| Formula | Symmetry | Case | Theory | Remark | Result |
|---|---|---|---|---|---|
| rutile SnO$_{2}$ | - | In on the Sn site, net spin 2 μB at charge +1 and 1 μB at charge 0 | HSE06 | such values missed their lab check | accepting-mode phonon energy ħΩ for charge state +1, along the +1/0 configuration coordinate 24 meV; structural relaxation energy of the q = 0 state from the atomic positions of the q = +1 state 1.29 eV; Huang–Rhys factor in charge state 0, starting from the geometry of charge state +1 39; accepting-mode phonon energy ħΩ for charge state 0, along the +1/0 configuration coordinate 29 meV; emission linewidth at 0 K for electron capture by the +1 charge state 0.51 eV |
| wurtzite AlN | P63mc | interstitial N next to interstitial N, charge -1, spin 1/2, about C1 symmetry, nucleus: N with 4 Al at 1.82 to 1.95 Å, 2.39 Å from the atom with the most spin | HSE06 | - | smallest-magnitude principal value of the ¹⁴N hyperfine tensor 4.50 MHz; ¹⁴N HFC principal value A$_{ii}$ (second largest in magnitude) 4.63 MHz; principal ¹⁴N hyperfine coupling constant of largest magnitude 13.5 MHz; core spin-polarisation contribution to the ¹⁴N Fermi contact term -2.65 MHz |
| α-cristobalite SiO$_{2}$(101) at a hydroxyl coverage of 4.9 nm⁻² (one OH per silanol Si) | - | reaction O-SiH3* + HCOOH → O-SiH2(O2CH)* + H2 (co-reactant's ligand exchange; following O-H* + SiH3(NiPr2) → O-SiH3* + HNiPr2; the grafted Si is bonded to one O of the surface), 1.63 nm² cell | HSE06-D3(BJ)//r²SCAN+rVV10 | not checked against measurements | binding energy of the reactant to the surface (negative if bound) -0.76 eV; reaction energy from separated reactants to separated products -0.78 eV; energy of reaction ΔE$_{r}$ at the most favourable site studied (reactants and products both separated) -1.14 eV; ΔE (separated reactants → adsorbed products, before desorption) -0.83 eV; desorption energy of the gas-phase product 0.05 eV |
| CdTe (F-43m) with Al on 6.25% of the Cd sites (9.0×10²⁰ cm⁻³) | - | periodic array of neutral dopants, at the undoped r2SCAN+rVV10 lattice, no spin-orbit coupling | r2SCAN | not checked against measurements; the sampled k-points may miss some valleys | ε$_{F}$ − ε$_{c}$ for the undoped host with a jellium background at matched electron concentration 1.143 eV |